DFT results

ordered Cu2Te0.5Se2.5 (Pmmn, orthorhombic), S_Se (next to 4 Cu), sublattice concentration 1/20 / DFT-PBEsol / substitutional energy -0.25 eV
RbICl6 (C2/m), Br substituting for Cl (site 1 of 2), 1 in 24 / DFT (LDA) (remark: doubtful: it includes the strain energy of another functional's geometry) / substitutional energy 0.05 eV
MgCu2SiS3Se (Cm, monoclinic), O_S (site 1 of 2), sublattice concentration 1/15 / BEEF-vdW (remark: doubtful: it includes the strain energy of another functional's geometry) / substitutional energy -1.95 eV
1T-VS2, Sb_V, sublattice concentration 1/9 / DFT (r2SCAN) (remark: doubtful: it includes the strain energy of another functional's geometry) / substitutional energy 2.45 eV
hexagonal CdS, Ge_Cd, sublattice concentration 1/18 / optPBE-vdW (remark: doubtful: it includes the strain energy of another functional's geometry) / substitutional energy 1.33 eV
K2NiF4-type K2ZnF4, O_F (6-fold site), sublattice concentration 1/20 / DFT (r2SCAN) / substitutional energy 3.81 eV
Sr3PtSn3 (P-1, triclinic), Ge_Sn (next to 1 Pt and 1 Sn), sublattice concentration 1/12 / DFT (r2SCAN) / substitutional energy 0.21 eV
Ti6AuGa5 (Immm), W substituting for Ti (next to 2 Au, 6 Ga and 4 Ti), 1 in 18 / BEEF-vdW (remark: doubtful: it includes the strain energy of another functional's geometry) / substitutional energy 1.16 eV